Computed values

At the r2SCAN+rVV10 level, the reaction Al-N + NH3 → Al-NH2 + H-N of one molecule with one Al-N bond in amorphous Al3O3N (at one 2.04 Å bond picked as typical, with the attacked Al bonded to 4 O and 1 N, and the leaving N to 4 Al at angles of 108°, 117° and 124° to the bond, in the product) (remark: a learned potential made the glass; other bonds change too; the molecule splits at another bond first) shows a distance from the attacked Al to the leaving N of 3.10 Å, a distance from the attacked Al to the molecule's N of 1.93 Å, a distance from the molecule's N to the transferred H of 2.25 Å and a distance from the leaving N to the transferred H of 1.02 Å.